Within GFN1-xTB (tight binding), W6AgSe8 (R-3) is found to have a softest optical mode frequency at q = 0 (negative if unstable) of -37.21 cm^-1.